Computed values

According to DFT-r2SCAN, Cr3 Fe1 Mo2 [R-3m] (+1.5% [11-20] uniaxial strain) has a mean atomic volume of 12.7 Å³/atom.

According to DFT-r2SCAN, Ga3 S3 Sb1 [Cm] has a ΔHf of -0.59 eV atom⁻¹.